First-principles data

AlCo6Si (space group P4/mmm) by DFT-r2SCAN => density 7.73 g cm⁻³, energy relative to competing phases 18 meV atom⁻¹, energy of cohesion 4.82 eV per atom, electronic density of states at the Fermi level N(EF) 0.41 per eV per atom
Nb2CdO6 (space group Pbcn) by DFT-r2SCAN => net spin moment 0.00 μB/atom
NiSmSi2 (space group Cmcm) by DFT-r2SCAN => G-modulus 74 GPa, Young's modulus E 187 GPa
Sb2TeS2 (space group R3m) by optB86b-vdW => density 5.40 g cm⁻³, energy relative to competing phases 25 meV atom⁻¹
Ni9La2Sb (space group Cmmm), (001) slab by DFT-r2SCAN => surface energy σ 1.45 J m⁻²
Dy3TaO7 (space group C2221) by DFT-r2SCAN => formation enthalpy -3.74 eV per atom
Sc2TeS2 (space group Immm) by DFT-r2SCAN => density 3.71 g cm⁻³, energy relative to competing phases 20 meV atom⁻¹, energy of cohesion 5.17 eV per atom
Al8Pd4Ca (space group I4/mmm) by r²SCAN+rVV10 => density 5.43 g cm⁻³, energy relative to competing phases 32 meV atom⁻¹, energy of cohesion 4.54 eV per atom, electronic density of states at the Fermi level N(EF) 0.26 per eV per atom
CdLi4O3 (space group R-3m) by DFT-r2SCAN => formation enthalpy -1.80 eV per atom
Bi3Sr (space group Pm-3m), (110) slab by DFT-PBEsol => surface energy σ 0.56 J m⁻²
VNiO4 (space group C2/c), (001) slab, slab: large by the study of adsorption in HSE06 (starting from r²SCAN's structures) => E_ads of OH (HSE06) 1.209 eV
InAu5Sr (space group I-4m2) by DFT-r2SCAN => net spin moment 0.00 μB/atom
PtHg8Ag16Ge7O32 (space group P1) by DFT-r2SCAN => bulk modulus B 54 GPa
Li2La3Al9 (space group Immm) by DFT-r2SCAN => G-modulus 48 GPa, Young's modulus E 114 GPa
triclinic V2NiO6 by DFT-r2SCAN => net spin moment 0.00 μB/atom
Nb5Sr5O17 (space group Pnnm) by DFT-r2SCAN => net spin moment 0.00 μB/atom
GaBa3As3 (space group Cmce) by DFT-HSE06 => calculated min. direct gap 1.10 eV, calculated band gap including spin-orbit coupling 1.03 eV
KCo(C2H8N2)(CO3)2·H2O (space group P2/c), (010) slab, spin polarisation off by r²SCAN+U+rVV10 => surface energy σ 0.20 J m⁻²
BaPr2ZnO5 (space group I4/mcm) by DFT-HSE06 (remark: 4f moments left out) => net spin moment 0.00 μB/atom
α-AgSbS2 (space group C2/c) by r²SCAN+rVV10 => G-modulus 12 GPa, Young's modulus E 31 GPa
CuZr4N2 (space group I4/mmm) by DFT-r2SCAN => density 7.07 g cm⁻³, energy relative to competing phases 69 meV atom⁻¹, energy of cohesion 6.35 eV per atom, electronic density of states at the Fermi level N(EF) 0.59 per eV per atom
NbAs (space group I41md) by r²SCAN+rVV10 => G-modulus 99 GPa, Young's modulus E 250 GPa
Ga2ZnNb (space group P4/mmm) by r²SCAN+rVV10 => density 8.15 g cm⁻³, energy of cohesion 3.88 eV per atom, electronic density of states at the Fermi level N(EF) 0.41 per eV per atom
BiN (space group Fm-3m) by DFT-r2SCAN => calculated electronic band gap 0.00 eV